First-principles data

## SnS (tin monosulfide), sheet, biaxially strained in plane by +1.5%
LDA results
mean nearest-neighbour (NN) spacing: 2.539 Å
out-of-plane distance between the outermost atoms: 2.796 Å
minimum first-shell coordination distance d_min of S: 2.539 Å
longest S–X distance (X = first-shell neighbor): 2.750 Å